crystal & system & method & remark & result \\
\hline
Sb-substituted InAs (F-43m, 1.56% Sb occupancy on the As site, 2.8×10²⁰ cm⁻³) & non-SOC calculation, ordered array of charge-neutral dopants, undoped r2SCAN+rVV10 cell parameters & DFT (r2SCAN) & not checked against measurements & theoretical band gap of the pristine host 0.128 eV; theoretical energy gap between the highest occupied and lowest unoccupied bands of the doped cell on the k-point mesh 0.132 eV \\
Si-doped InN (P63mc, 6.25% of In sites substituted, 2.0×10²¹ cm⁻³) & periodic charge-neutral doping, pristine r2SCAN lattice constants, SOC not included & DFT (r2SCAN) & not checked against measurements & theoretical band gap of the pristine host 0.069 eV \\
iodine-doped 2H-WS$_2$ (P63/mmc) at a doping concentration of 2.3×10²¹ cm⁻³ (6.25% of S sites) & layered bulk, neutral dopants in a periodic supercell, undoped r2SCAN+rVV10 lattice parameters, without SOC & r2SCAN on r2SCAN+rVV10 geometries & not checked against measurements & theoretical band gap of the pristine host 1.149 eV \\
F-43m phase of BP with Se-for-P substitution at 3.12% of the P positions (doping level 1.3×10²¹ cm⁻³) & periodic charge-neutral doping, pristine r2SCAN lattice constants, SOC not included & LAK on r2SCAN geometries & not checked against measurements & theoretical band gap of the pristine host 1.767 eV \\